Ga2O3 (R-3c), corundum-type structure, in shear on (0001) along [2-1-10], other stresses relaxed; r2SCAN; minimum Ga–O distance at maximum stress among atoms that are neighbors in the unstrained crystal 1.87 Å; maximum Ga–O bond length at peak stress (bonds as defined in the unstrained crystal) 2.36 Å